First-principles data

With HSE, we obtain for Sn on Hf's site next to a vacancy of Hf in monoclinic HfO2 (P21/c) (remark: the host may rearrange around Sn_Hf–v_Hf(0); Sn_Hf–v_Hf can rearrange into a lower defect; the host may rearrange around v_Hf(0)) a binding energy of the complex for neutral pair from neutral constituents (energy released on pairing) of -0.65 eV.